Computed values

r2SCAN+rVV10 run on MoF6 adsorbed on Ru(0001), with a full layer of H in fcc hollows, coverage 0.99 per nm², intact finished: shortest nonbonded distance from adsorbate F to surface Ru = 3.20 Å, largest change in Mo-F bond length on adsorption = 0.030 Å